Calculated properties

Formula	Symmetry	System	Method	Remark	Result
polar orthorhombic Hf0.5Zr0.5O2 (space group 29) with cation-site Sr at 6.25% and compensating O vacancies on 3.12% of the O sublattice	-	(111)-oriented film at +2% epitaxial strain, biaxial, one Hf15Zr15Sr2O62 special quasirandom structure, uniform switching through the t-phase	r2SCAN+rVV10	not checked against measurements; the tetragonal structure is distorted; the reversed state isn't stable	barrier height to the tetragonal (t) phase 2.0 meV per formula unit
Ge(100)-(2×1) with one SH and one H per dimer, all SH on the same side of the dimer row	-	reaction S-H* + Ti(NMe2)4 → S-Ti(NMe2)3* + HNMe2 (first ligand exchange), lateral cell area of 1.28 nm²	HSE06-D3(BJ)//r2SCAN+rVV10	r2SCAN+rVV10 missed its lab check on barriers; no saddle was found; the barrier from the intact adsorbed state is unknown	maximum uphill energy along the full pathway through desorption, from any state to any later one 0.48 eV
bare β-Ga2O3 (010) surface	-	surface Ga atom (bonded to 3 O, and to N of the adsorbate; 0.3 Å below the adsorbate-free surface's top heavy atom) beside reacted SiH(NMe2)3 (split into C4H12N2Si (on Ga and O), H (on Ga) and C2H6N (on Ga)), adsorption density 0.73 nm⁻²	PBEsol ΔSCF on r2SCAN+rVV10 geometries	its lab check passed, but had no case like this; the surface is metastable, as it has a lower form; other products may be lower	Ga 2p3/2 binding energy shift relative to the substrate peak 0.11 eV
amorphous In-Ga-Zn oxide (In:Ga:Zn = 1:4:1)	-	O atom (bonded to 1 In and 2 Ga; 3.17 Å from the defect) at an O vacancy (charge +2; the missing O was bonded to 1 In and 2 Ga; nearest metals In at 1.8 Å, Ga at 2.2 Å, Ga at 2.5 Å, In at 3.2 Å and Ga at 3.5 Å)	LAK on r2SCAN geometries	such values missed their lab check; a learned potential made the glass; includes a lasting rearrangement of the glass	¹⁷O quadrupolar coupling constant C_Q 5.57 MHz
MoO2Cl2 on the fluorinated (0001) surface of wurtzite ZnO, bridging F density 5.6 nm⁻²	-	undissociated, 0.92 molecules/nm²	r2SCAN+rVV10	the slab has an unscreened polarization field; a bond of the surface opens	net Bader charge of the adsorbate -0.02 e; vacuum level shift ΔE_vac due to adsorption 0.06 eV
amorphous As2Se3 network	-	one triplet O2 molecule, lowest-energy interstitial site of one cell, centre 2.81 Å from the nearest pristine host atom, shortest contact with the host O···Se 3.37 Å	r2SCAN on r2SCAN+rVV10 geometries	not checked against measurements; a learned potential made the glass; the search can miss sites where the gas takes an electron or reacts	dissolution energy (referenced to the free gas, negative if favorable) 0.01 eV
amorphous In-Ga-Zn oxide (In:Ga:Zn = 1:1:4)	-	O atom (bonded to 1 Ga and 2 Zn; 3.72 Å from the defect) at interstitial H (charge -1; as a hydroxyl; nearest metals Ga at 2.5 Å, Zn at 2.6 Å, Zn at 2.6 Å, Zn at 2.9 Å and Ga at 2.9 Å)	LAK on r2SCAN geometries	such values missed their lab check; a learned potential made the glass; it may ionize in a larger cell; metals trap two of the electrons, and in HSE06 such forms are almost never as stable as charge +1	¹⁷O quadrupolar coupling constant C_Q 3.90 MHz
missing As atom near the Al2O3/GaAs(001) interface, As-terminated on the GaAs side	-	6.5 Å into the GaAs from interface 1, the upper As-terminated (001) face of GaAs against Al2O3, at a site bonded to 4 Ga	HSE06	one site in one model; one charge is only metastable; this method missed its lab check	E_t − E_v (+2/+1), a-Al2O3 3.57 eV; trap level (+2/+1) below E_C of a-Al2O3 1.87 eV
gas-phase ion-pair formation e⁻ + Si(NMe2)(OEt) → Si(OEt)⁻ + NMe2⁺ (rearranged) + e⁻	-	-	r2SCAN-D4//ωB97X-D3(BJ)	not checked against measurements	thermochemical onset at 0 K 9.09 eV
HF-induced splitting of Zr(OH)3-OZr(OH)3 (ZrO2 model cluster) at its Zr–O bond under aqueous conditions	-	6 additional explicit water molecules, 1 M etchant, pathway in which the metal first binds the incoming group	ωB97M-V/SMD//B3LYP-D4	this method missed its lab check; includes the metal's uptake of water; the metal may hold too few waters; forms with a further bridge, which can be much lower, were left out	G_rel of intermediate 3 (bond intact, new non-H2O ligand on metal, zero at separated reactants, 25 °C) -101.4 kJ/mol; Gibbs free energy of the product complex relative to the separated reactants at 25 °C -123.3 kJ/mol
a-InGaZnO (In:Ga:Zn = 2:3:1)	-	O atom (bonded to 1 In and 2 Ga; to 2 In and 2 Ga without the defect; 2.77 Å from the defect) at interstitial H (charge -1; as a hydroxyl; nearest metals Ga at 2.3 Å, Ga at 2.3 Å, Ga at 2.7 Å, In at 2.8 Å and In at 2.9 Å)	r²SCAN	not checked against measurements; a learned potential made the glass; metals trap two of the electrons, and in HSE06 such forms are almost never as stable as charge +1; without the cell's charged background, about 0.2 eV higher per unit of positive charge; with the core hole its sign may differ	initial-state oxygen 1s core-electron binding energy minus its mean value in the film without defects 0.47 eV; change in the atom's initial-state O 1s binding energy on introducing the defect 0.00 eV
hydroxylated monoclinic (-111) HfO2 with surface densities of 2.3 × 10¹⁴ cm⁻² terminal OH, 2.3 × 10¹⁴ cm⁻² bridging OH and 2.3 × 10¹⁴ cm⁻² H2O	-	O atom (bonded to C; accepting 2 H bonds from O) of intact adsorbed hexafluoroacetylacetone (enol), adsorption density 0.76 nm⁻²	PBEsol ΔSCF on r2SCAN+rVV10 geometries	its lab check passed, but had no case like this; at best metastable, as a reacted form is lower; a bond of the surface opens	E_B(O 1s) (adsorbate-free surface E_vac = 0, calibrated to one experimental line) 536.41 eV; O 1s binding energy shift relative to the substrate peak 1.53 eV
amorphous InGaZnO4 surface model (OH coverage = 6.9 nm⁻²)	-	band of the bend of OH bonded to two Ga (one mode per cell) at the reacting site after the step O-GaMe2* + H2O → O-GaMe(OH)* + CH4 (earlier: GaMe3 binds at O-H and loses Me as CH4), A_cell = 1.2 nm²	rev-vdW-DF2	such values missed their lab check in r2SCAN+rVV10; one small patch, and a learned potential made the glass; the product may have lower forms	vibrational frequency in the harmonic approximation 899 cm⁻¹
cubic MgO	Fm-3m, #225	interstitial hydrogen, net magnetization 1 μB (q = 0), 0 μB (q = -1)	r2SCAN + one-dimensional multiphonon theory with HSE06 coupling	one charge is never the lowest (negative U); other routes probably dominate; such values missed their lab check badly, and real capture can be far faster	direct non-radiative multiphonon capture cross-section for holes at room temperature, defect initially in charge state -1 2.7e-22 cm²
breaking of the Hf-O bond in a cluster model of HfO2, Hf(OH)3-OHf(OH)3, on reaction with F⁻ in the aqueous phase	-	6 additional explicit water molecules, 1 M etchant, pathway in which the metal first binds the incoming group	r2SCAN-D4/SMD//B3LYP-D4	this method missed its lab check; the change with temperature is unreliable; the metal has fewer neighbors than in many solids, so may react far more easily than its film; the metal may hold too few waters; ωB97M-V's barriers on metals are below measured ones; forms with a further bridge, which can be much lower, were left out	log10 of the reaction rate per bond in 1/s from the Eyring equation at 80 °C with 1 M etchant 6.3
aqueous-phase reaction of HF2⁻ with SiH(SiH3)2-SiH3 (Si cluster model) that breaks the Si-Si bond	-	explicit solvation by 4 further H2O, 1 mol dm⁻³ etchant, by an associative mechanism	LC-ωPBE-D3(BJ)/SMD//B3LYP-D4	this method missed its lab check; the change with temperature is unreliable	log10 of the reaction rate per bond in 1/s from the Eyring equation at 80 °C with 1 M etchant -8.4
a-InGaZnO (In:Ga:Zn = 2:1:2)	-	In atom (neighbours O at 2.09, 2.13, 2.14, 2.21, 2.22 and 2.51 Å; nearest metal Zn at 2.89 Å; 5.32 Å from the defect) at an O vacancy holding one H (charge 0; as H on metal; the missing O was bonded to 2 In and 1 Ga; nearest metals Ga at 1.6 Å, In at 1.7 Å, Ga at 3.3 Å, In at 3.4 Å and Zn at 3.5 Å)	HSE06 on r2SCAN geometries	not checked against measurements; a learned potential made the glass; it may ionize in a larger cell; this method's Ga and In couplings were 30 to 70% too small in two measured radicals; the isotropic part lacks core polarization; this form is never the stable one in HSE06	¹¹⁵In isotropic hyperfine coupling constant 85.0 MHz; weakest principal hyperfine coupling to the indium-115 nucleus 84.0 MHz; principal value of A(¹¹⁵In) with the second-largest magnitude 84.0 MHz; largest-magnitude principal value of the ¹¹⁵In hyperfine tensor 88.0 MHz
4H-CSi	-	beryllium at the carbon position, 4H polytype, charge -1, spin 1/2, on the quasi-cubic site of C, about Cs symmetry, nucleus: C with 4 Si at 1.88 to 1.92 Å, 3.08 Å from the atom with the most spin, mean of 2 alike	r2SCAN on HSE06 geometries	in a test radical the isotropic part was over 25% off the all-electron value	isotropic HFCC for ¹³C 34.6 MHz; ¹³C anisotropic hyperfine parameter b (A∥ = a + 2b) 8.78 MHz
ligand-exchange pathway from SiBr4 + SiH2Cl2 to SiHBr3 + SiHBrCl2 in the gas phase	-	-	PW6B95-D3(BJ)//ωB97X-D3(BJ)	not checked against measurements	reaction enthalpy ΔH_r (298 K) -7.2 kJ/mol
surface-hydroxylated (0001) α-Al2O3 (areal density of bridging OH = 15.3 nm⁻²)	-	Cl atom (bonded to W; accepting 2 H bonds from O; one of 3 alike) of intact adsorbed WOCl4, adsorption density 0.73 nm⁻²	r2SCAN ΔSCF on r2SCAN+rVV10 geometries	its lab check passed, but had no case like this; a bond of the surface opens; less sure, as electrons probably drifted into a level that the hole pulls down	E_B(Cl 2p3/2) (adsorbate-free surface E_vac = 0, calibrated to one experimental line) 203.40 eV
fluorine-on-oxygen substitutional defect in amorphous indium-gallium-zinc oxide (In:Ga:Zn molar ratio of 1:1:2)	-	oxygen site, nearest neighbors in the defect-free cell: Ga 1.90 Å, Zn 2.08 Å, In 2.09 Å, Zn 2.25 Å	HISS	a learned potential made the glass; not checked against measurements; one site in one model; includes a lasting rearrangement of the glass	Fermi level, counted upwards from the conduction band minimum, at which the ion takes two electrons and parts into a neutral O vacancy and a distant ion (charge +1) -0.49 eV
otherwise clean Si0.5Ge0.5(001)(2×1) of an unrelaxed epilayer lattice-locked to silicon, −2.0% biaxial strain	-	reaction CH2* → CH* + H* (decomposition of an adsorbed fragment; the group's H moves to a surface Ge atom that is bonded to its site) bridging neighbouring atoms of two dimers in one row (Si and Si), lateral cell area of 2.36 nm²	r2SCAN+rVV10	not checked against measurements; a state with two lone dangling bonds may have a lower, spin-polarized form; may include a dimer's change of tilt; one random arrangement of the alloy; other bonds change too; the path was followed in a higher electronic state	Δ_rE 0.93 eV
cubic Ni	Fm-3m, #225	interstitial bromine, ferromagnetic, another low-energy site, Br coordinated by 7 Ni, 1.52 Å from the nearest ideal Ni lattice site	r2SCAN on rescaled RPBE geometries	not checked against measurements; the small cell strains the interstitial, raising its energy; this functional tends to overestimate metals' moments	ΔE above RPBE's most stable configuration (Br with 6 nearest-neighbour Ni, host Ni off its lattice sites), no ZPE 0.16 eV
gas-phase insertion reaction of SiHCl with Ta(CH3)3Cl2 giving Ta(SiHClCH3)(CH3)2Cl2	-	-	ωB97X-D3(BJ)	-	distance in the product between the formerly bonded Ta and C atoms 3.98 Å; Mayer bond index for the cleaved Ta-C bond in the product 0.00; Ta-Si distance in the product (new bond) 2.58 Å; MBO(Ta–Si) for the new bond in the product 0.91; Si-C distance in the product (new bond) 1.86 Å; MBO(Si–C) for the new bond in the product 1.15
solid C6H18Cl2NSbSi2 (SMILES C[Si](C)(C)[N]([Sb]([Cl])[Cl])[Si](C)(C)C)	-	molecular crystal, space group P32, 9 formula units per primitive cell	r2SCAN+rVV10//rev-vdW-DF2	the same calculation in rev-vdW-DF2 missed its lab check on differences between like compounds	sublimation energy at 0 K without ZPE 104.5 kJ/mol; enthalpy of sublimation at 298 K, estimated as the static sublimation energy minus 2RT 99.6 kJ/mol
rutile GeO2	P42/mnm	P on Ge's site, charge +1	r2SCAN + T-matrix	not checked against measurements; the defect's scattering is probably a little low; a charged defect's resonance can depend on the cell's size	lowest phonon scattering resonance frequency (sharp or broad) from phase-shift analysis 6.2 THz
reactant complex of the gas-phase abstraction Mo((CH3)3CN)2Cl2 + H → Mo(CH3C(CH2)(CH3)N)((CH3)3CN)Cl2 + H2	-	total electron spin 1/2	PBE0-D3(BJ)//ωB97X-D3(BJ)	not checked against measurements	enthalpy minus the summed enthalpies of the isolated reactants, all at 298 K -2.5 kJ/mol
reaction Mo(C6H6)2* → Mo(cyclo[CCHCHCHCHCH])(C6H6)* + H* on Mo/Si-terminated tetragonal MoSi2(110)	-	-	harmonic transition-state theory on RPBE//rev-vdW-DF2	the reactant is unbound in this method, so this means little	log10 k_f(200 °C) in s⁻¹ 7.6; log10 k_f(300 °C) in s⁻¹ 8.5; log10 k_f(400 °C) in s⁻¹ 9.1
a-La2O3 on a-HfO2	-	O atom (bonded to 4 La at 2.35 to 2.54 Å; 2.4 Å from the defect's centre; 3.1 Å into the amorphous La2O3 from the interface) at an O vacancy (charge +2; 3.5 Å into the amorphous La2O3 from the interface) in a stack	PBEsol ΔSCF on HSE06 geometries	atoms' shifts narrowly missed their lab check; one small model of the interface; includes a wider rearrangement of the stack	O 1s CLS vs. the same atom with the defect absent 0.07 eV; O 1s initial-state shift referenced to the same atom without the defect 0.12 eV; final-state contribution to the O 1s core-level shift relative to the same atom without the defect -0.05 eV
Si(100)-(2×1) with the dangling bond of every dimer atom saturated by one F	-	N atom (in C2H6N; bonded to 2 C, and to Si of the surface) of reacted HfCp(NMe2)3 (split into C9H17FHfN2 (with F from the slab, with no bond to the surface) and C2H6N (on Si)), adsorption density 0.85 nm⁻²	r2SCAN on r2SCAN+rVV10 geometries	other products may be lower	N Bader charge (ground state) -1.59 e; Bader charge on core-ionised N, counting the hole's positive charge -1.35 e; increase in the adsorbate's Bader electron population with the core hole (an overestimate of the charge transfer) 0.22
interstitial H near the Al2O3/In-terminated InP(001) interface	-	6.1 Å into the InP from interface 2, the lower cation-terminated (001) face of InP against Al2O3, bonded to 1 P at charge +1, bonded to 1 In at charge -1	HSE06	one site in one model	net spin magnetic moment in charge state 0 1 Bohr magnetons; closest-neighbor bond length of the H atom, to P, charge state 0 1.442 Å; IAO charge of the H atom, charge state 0 0.00 e; peak single-atom spin from Hirshfeld population analysis, on In, in the 0 charge state 0.32 Bohr magnetons
gas-phase protolysis Ir(CH2CHCHCH2)Cp + CH3OH → Ir(CH2CHCHCH2)(CH3O) + CpH	-	-	PW6B95-D3(BJ)//ωB97X-D3(BJ)	the same calculation in ωB97M-V missed its lab check on activation energies; the saddle lies below the separated products	ΔH‡(298 K) relative to separated reactants on the singlet surface 148.4 kJ/mol